the gas-phase ligand exchange Ta((CH3)3CN)(N(CH3)2)3 + SiH2I2 → Ta((CH3)3CN)(N(CH3)2)2I + SiH2IN(CH3)2 was studied in PW6B95-D3(BJ)//ωB97X-D3(BJ) (remark: not checked against measurements), where its reaction enthalpy at 298 K equals -82.5 kJ/mol. the gas-phase protolysis WH2Br3 + H2 → WH3Br2 + HBr was studied in r2SCAN-D4//ωB97X-D3(BJ) (remark: the same calculation in ωB97M-V missed its lab check on transition metals' reaction enthalpies; strong spin-orbit coupling is left out), where its reaction enthalpy at 298 K equals 113.2 kJ/mol.